CaHf3B8 [P6/mmm, #191], (0001) facet by LDA → surface energy σ 1.9 J/m^2